{"formula": "In5NP3As(010)", "sg": "Cm, no. 8", "case": "4.0 Å slab", "xc": "HISS", "electron affinity [eV]": 3.4}
{"formula": "CaAs2", "sg": "Pnma", "xc": "PBEsol", "G_Hill [GPa]": 35.16, "Young's modulus (Voigt–Reuss–Hill average) [GPa]": 85.72, "Poisson's ratio ν_H in the Hill approximation": 0.219, "isotropic aggregate V_P [km/s]": 4.530, "polycrystalline shear wave velocity [km/s]": 2.718, "θ_D from the mean sound velocity [K]": 319.1}
{"formula": "FePO4", "sg": "P-1, no. 2", "case": "neutral V_O (site 1 of 4), 36 atoms/cell", "xc": "HSE06", "calculated largest spacing between adjacent energy levels near the Fermi level [eV]": 2.593, "calculated energy gap between occupied and unoccupied states [eV]": 2.593, "net magnetic moment of the simulation cell (spin only) [μ_B]": 0.000, "maximum spin magnetic moment on a single atom [μ_B]": 4.112}
{"formula": "Mn2Fe2NiPd2", "sg": "I4mm", "xc": "PBEsol", "near-Fermi-level density of states (DOS, window half-width ≈ 0.4 eV) [states/eV per atom]": 1.166, "degree of spin polarisation around E_F [%]": 16.32, "maximum spin magnetic moment on a single atom [μ_B]": 2.977}
{"formula": "LaCu2SnSb", "sg": "P4/nmm", "case": "(110) surface, 6.6 Å film", "xc": "HSE06", "remark": "doubtful: it includes the strain energy of another functional's geometry", "surface formation energy [J m-2]": 0.9}
{"formula": "stannite HgCu2GeTe4", "xc": "r2SCAN", "volume per atom [A^3/atom]": 29}
{"formula": "davemaoite (CaSiO3)", "sg": "Pm-3m, no. 221", "case": "Hf_Ca, 1 out of 8", "xc": "PBEsol+SOC", "remark": "doubtful: the moment doesn't fit the electron count, so bands are partly filled on this k-mesh", "net magnetic moment of the simulation cell (spin only) [μ_B]": 1.5, "maximum spin magnetic moment on a single atom [μ_B]": 0.963, "largest single-atom μ_orb (magnitude) [μ_B]": 0.343}
{"formula": "PbIn2F4", "sg": "I4/mmm, no. 139", "case": "ultrathin sheet, 3L", "xc": "HISS+SOC", "calculated minimum direct energy gap [eV]": 2.431}